Simulation summary

Crystal & Symmetry & Method & Wavelength at the reflectance minimum [nm] & Reflectivity at the dip wavelength [%] \\
\hline
Ag1 Ga2 Sn1 Sr1 & Imm2 & DFT (r2SCAN) & 430 & 55 \\
L12 MnPt3 & - & DFT (r2SCAN) & 580 & 54 \\
Ag1 Ga1 Zn4 & F-43m & DFT (r2SCAN) & 690 & 78 \\
Au4 Ga1 In1 Sn2 & Imma & DFT (r2SCAN) & 690 & 80 \\
Be3 Ru2 & P4/mbm & DFT (r2SCAN) & 500 & 44 \\
Al1 Ba2 Ge1 & Amm2 & DFT (r2SCAN) & 630 & 40 \\
Co1 Ga5 Yb1 & P4/mmm & DFT (r2SCAN) & 660 & 53 \\
Au4 Mg5 Zn2 & C2/m & DFT (r2SCAN) & 630 & 70 \\
Al3 Sr2 & Fdd2 & DFT (r2SCAN) & 400 & 50 \\
Al4 Au3 Ca2 Mg1 & P-4m2 & DFT (r2SCAN) & 470 & 43 \\
Cr3Si-type Nb3Pt & - & DFT (r2SCAN) & 580 & 64 \\
Ti4Mn3Au & P4/mmm & DFT (r2SCAN) & 420 & 51 \\